First-principles data

| Crystal | Space group | Case | Method | Density of states within about 0.4 eV of the Fermi energy [states/eV per atom] |
|---|---|---|---|---|
| Hf2Ge | I4/mcm | Pd substituting for Ge, 25% Pd | MS0 | 0.678 |
| La2PdSi3 | Fmmm | neutral Si_Pd, 24 atoms/cell | TM | 0.390 |